r2SCAN ΔSCF on r2SCAN+rVV10 geometries predicts that a surface W atom (bonded to H and 10 W, and to N and Zr of the adsorbate; level with the adsorbate-free surface's top heavy atom) beside reacted Zr(NMe2)4 (split into C8H23N4Zr (on W) and H (on W)) on adsorbate-free W (110) facet (at a coverage of 0.88/nm²) (remark: its lab check passed, but had no case like this; other products may be lower) has a W 4f7/2 BE (vs. E_F, one-point calibration to experiment) of 31.27 eV, a W 4f7/2 binding energy shift relative to the substrate peak of -0.12 eV, a W 4f7/2 core-level shift excluding final-state screening, relative to the same line of the substrate of -0.02 eV and a final-state contribution to the W 4f7/2 core-level shift relative to the substrate peak of -0.10 eV.